DFT results

r2SCAN predicts that Y2C2F in C2/c has a main component V_zz of the EFG tensor at Y of -6.09 ×10²¹ V/m², a quadrupole asymmetry parameter for yttrium of 0.87, a main component V_zz of the EFG tensor at C of -2.97 ×10²¹ V/m², a quadrupole asymmetry parameter for carbon of 0.53, a main component V_zz of the EFG tensor at F of -3.90 ×10²¹ V/m² and a quadrupole asymmetry parameter for fluorine of 0.32.